compound & system & theory & remark & initial-state O 1s core-level binding energy shift relative to the O average in the defect-free film [eV] & O 1s binding energy shift without final-state effects, relative to the same atom in the absence of the defect [eV] \\
\hline
indium gallium oxide (amorphous, 2 In per 1 Ga) & O atom (bonded to 3 In; 2.69 Å from the defect) at an O vacancy holding one H (charge -1; as H on metal; the missing O was bonded to 2 In and 2 Ga; nearest metals In at 1.9 Å, Ga at 2.1 Å, In at 2.2 Å, Ga at 2.3 Å and Ga at 3.4 Å) & r2SCAN & not checked against measurements; a learned potential made the glass; it may ionize in a larger cell; metals trap two of the electrons, and in HSE06 such forms are almost never as stable as charge +1; includes a lasting rearrangement of the glass; without the cell's charged background, about 0.2 eV higher per unit of positive charge; with the core hole its sign may differ & -0.48 & 0.18 \\
amorphous Ga-Zn oxide (Ga:Zn = 2:1) & O atom (bonded to 1 Ga and 2 Zn; 2.85 Å from the defect) at interstitial H (charge -1; as H on metal; nearest metals Zn at 1.7 Å, Zn at 1.7 Å, Ga at 2.5 Å, Ga at 3.1 Å and Ga at 3.3 Å) & r2SCAN & not checked against measurements; a learned potential made the glass; usually not the lowest form at this charge; includes a lasting rearrangement of the glass; without the cell's charged background, about 0.2 eV higher per unit of positive charge; with the core hole its sign may differ & -0.57 & -0.13 \\
a-InGaZnO (In:Ga:Zn = 1:1:4) & O atom (bonded to 4 Zn; 3.47 Å from the defect) at interstitial H (charge -1; as H on metal; nearest metals Zn at 1.6 Å, Zn at 1.8 Å, Zn at 2.7 Å, Zn at 3.0 Å and Ga at 3.1 Å) & r2SCAN & not checked against measurements; a learned potential made the glass; usually not the lowest form at this charge; without the cell's charged background, about 0.2 eV higher per unit of positive charge; with the core hole its sign may differ & -0.04 & -0.24 \\
amorphous In-Zn oxide (In:Zn = 1:5) & O atom (bonded to 4 Zn; 3.07 Å from the defect) at interstitial H (charge -1; as a hydroxyl; nearest metals Zn at 2.4 Å, Zn at 2.4 Å, Zn at 2.4 Å, Zn at 2.6 Å and Zn at 2.7 Å) & r2SCAN & not checked against measurements; a learned potential made the glass; metals trap two of the electrons, and in HSE06 such forms are almost never as stable as charge +1; includes a lasting rearrangement of the glass; without the cell's charged background, about 0.2 eV higher per unit of positive charge; with the core hole its sign may differ & 0.59 & 0.26 \\